Computed values

With DFT (r2SCAN), we obtain for an O atom (bonded to 2 In and 1 Zn at 1.90 to 2.14 Å) in a-InGaZnO4 (low density, 4.75 g/cc) (pristine, quenched model 1) (remark: such values missed their lab check; a learned potential made the glass) a quadrupole coupling C_Q of ¹⁷O of 4.88 MHz and a field-gradient asymmetry η of 0.16.

Calculations on an O atom (bonded to 1 In, 1 Ga and 2 Zn; 3.80 Å from the defect) at interstitial H (charge -1; as a hydroxyl; nearest metals Zn at 2.5 Å, Zn at 2.5 Å, Zn at 2.5 Å, Ga at 3.2 Å and Ga at 3.2 Å) in amorphous In-Ga-Zn oxide (In:Ga:Zn = 1:2:1) with DFT (r2SCAN) (remark: such values missed their lab check; a learned potential made the glass; metals trap two of the electrons, and in HSE06 such forms are almost never as stable as charge +1; includes a lasting rearrangement of the glass) yield a quadrupole coupling C_Q of ¹⁷O of -2.86 MHz and a field-gradient asymmetry η of 0.45.

Calculations on an O atom (bonded to 1 In and 2 Ga; 3.13 Å from the defect) at an O vacancy holding one H (charge +1; as H on metal; the missing O was bonded to 2 In and 1 Ga; nearest metals Ga at 1.7 Å, In at 2.1 Å, In at 2.8 Å, Ga at 3.1 Å and Ga at 3.2 Å) in amorphous In-Ga-O with In:Ga = 1:1 with LAK on r2SCAN geometries (remark: such values missed their lab check; a learned potential made the glass) yield a quadrupole coupling C_Q of ¹⁷O of 4.07 MHz.

With LAK on r2SCAN geometries, we obtain for an O atom (bonded to 2 Ga and 2 Zn; 3.81 Å from the defect) at an O vacancy holding one H (charge -1; as H on metal; the missing O was bonded to 3 Ga; nearest metals Ga at 1.4 Å, Ga at 1.6 Å, Ga at 2.2 Å, Ga at 3.4 Å and Zn at 3.4 Å) in amorphous Ga-Zn-O with Ga:Zn = 2:1 (remark: such values missed their lab check; a learned potential made the glass; metals trap two of the electrons, and in HSE06 such forms are almost never as stable as charge +1) a quadrupole coupling C_Q of ¹⁷O of 3.46 MHz.

With HSE06 on r2SCAN geometries, we obtain for an O atom (bonded to 3 In; 3.03 Å from the defect) at an O vacancy holding one H (charge +1; as H on metal; the missing O was bonded to 3 In and 1 Ga; nearest metals In at 2.0 Å, Ga at 2.0 Å, In at 2.7 Å, In at 3.3 Å and Ga at 3.6 Å) in amorphous mixed oxide of indium, gallium and zinc in the atomic proportions 2:1:1 (remark: such values missed their lab check; a learned potential made the glass) a quadrupole coupling C_Q of ¹⁷O of 5.60 MHz.

With HSE06 on r2SCAN geometries, we obtain for an O atom (bonded to 2 In and 2 Zn at 2.04 to 2.16 Å) in amorphous In-Zn-O with In:Zn = 1:3 (pristine, quenched model 3) (remark: such values missed their lab check; a learned potential made the glass) a quadrupole coupling C_Q of ¹⁷O of 2.37 MHz.

Calculations on an O atom (bonded to 1 In, 1 Ga and 1 Zn; 2.70 Å from the defect) at an O vacancy holding one H (charge +1; as H on metal; the missing O was bonded to 2 Ga and 1 Zn; nearest metals Ga at 2.0 Å, Ga at 2.0 Å, Zn at 2.9 Å, Ga at 3.2 Å and Ga at 3.3 Å) in amorphous mixed oxide of indium, gallium and zinc in the atomic proportions 1:3:2 with LAK on r2SCAN geometries (remark: such values missed their lab check; a learned potential made the glass) yield a quadrupole coupling C_Q of ¹⁷O of 4.73 MHz.

Calculations on an O atom (bonded to 3 In and 1 Zn; 2.77 Å from the defect) at interstitial H (charge -1; as H on metal; nearest metals Zn at 1.6 Å, In at 2.0 Å, In at 3.3 Å, Ga at 3.4 Å and In at 3.6 Å) in amorphous mixed oxide of indium, gallium and zinc in the atomic proportions 2:2:1 with DFT (r2SCAN) (remark: such values missed their lab check; a learned potential made the glass; usually not the lowest form at this charge; includes a lasting rearrangement of the glass) yield a quadrupole coupling C_Q of ¹⁷O of -3.07 MHz and a field-gradient asymmetry η of 0.20.